Simulation summary

| Formula | Symmetry | System | Theory | Surface energy γ [J/m^2] |
|---|---|---|---|---|
| ordered Ga0.5Al0.5N (320) surface | Pna2_1 | - | r²SCAN | 2.23 |
| stannite Cu2HgGeTe4 (001) surface | I-42m | another cut | r²SCAN+rVV10 | 0.62 |
| Ag2HgSe2 (001) surface | P2_1/c | - | r²SCAN+rVV10 | 0.59 |
| Nb3SnH (101) surface | Ama2 | - | r²SCAN | 1.91 |
| Zn2BeO3 (100) surface | Imm2 | - | r²SCAN+rVV10 | 1.25 |
| Nb3Au2 | I4/mmm | (001) surface | r²SCAN | 1.62 |
| Ba3O (001) surface | Cmme | - | LDA | 0.24 |
| Cs2CdTe2 (010) surface | Ibam | - | r²SCAN | 0.11 |
| HgPb3 | P4/mmm | (111) surface | r²SCAN | 0.33 |
| Bi3InTa4O16 | P2 | (001) surface | r²SCAN | 0.93 |
| GdZrP (001) surface | I4/mmm | - | r²SCAN | 1.03 |
| Cu4Mo5O17 (001) surface | P-1 | - | r²SCAN | 0.42 |
| Ni2GeO4 | Fd-3m | (310) surface | r²SCAN | 1.82 |
| InAsO4 (indium(III) arsenate) | Cmcm | (130) surface plane | r²SCAN | 0.89 |
| CaPt2AlSi (101) surface | P4/nmm | - | r²SCAN | 1.17 |
| WPd7 (100) surface | Fm-3m | - | r²SCAN | 1.81 |
| La5Pt4 (001) surface | C2/m | - | r²SCAN | 0.72 |
| AlHf3N2 (10-12) surface | P6_3/mmc | - | r²SCAN | 2.04 |
| BaLaAlO4 (012) surface | P2_12_12_1 | - | r²SCAN | 1.15 |
| Ni2VAl (110) surface | Fm-3m | no spin | GGA-PBEsol | 2.17 |
| ScZr4N | C2/c | (110) surface | r²SCAN | 1.78 |
| AgUF6 | P42/mcm | (112) surface | r²SCAN+rVV10 | 0.31 |
| Mg2IrO4 (010) surface | C222_1 | - | r²SCAN | 1.44 |
| α-phosphorus sesquisulfide (011) surface | Pnma | - | r²SCAN+rVV10 | 0.16 |
| WCo3 | P-6m2 | (10-10) surface | r²SCAN | 2.03 |
| Sc6Rh2Al (010) surface | Immm | - | r²SCAN | 1.31 |
| CO2 | R-3c | (11-20) surface | r²SCAN | 0.06 |
| YNiRh2B (110) surface | P4/mmm | no spin | r²SCAN | 2.26 |
| Mg2MnNb2O8 (311) surface | C2/c | - | r²SCAN+U | 1.12 |
| La6GaSi2 (11-20) surface | P-62m | - | r²SCAN+rVV10 | 1.03 |
| TlSb15Br48 (111) surface | Cm | - | r²SCAN+rVV10 | 0.16 |
| HfZrC (101) surface | C2/m | - | r²SCAN | 1.88 |